Within HSE06 ΔSCF on r²SCAN geometries, a Zn atom (neighbours O at 1.85, 1.90 and 2.00 Å; nearest metal Zn at 3.00 Å; 2.04 Å from the defect) at an O vacancy (charge +2; the missing O was bonded to 1 Ga and 2 Zn; nearest metals Zn at 2.0 Å, Zn at 2.0 Å, Ga at 2.6 Å, Ga at 2.9 Å and In at 3.7 Å) in am-InGaZnO₄ (remark: not checked against measurements; a learned potential made the glass; includes a lasting rearrangement of the glass; without the cell's charged background, about 0.2 eV higher per unit of positive charge) is found to have a ΔBE(Zn 2p) relative to the Zn mean in the defect-free film of 0.99 eV.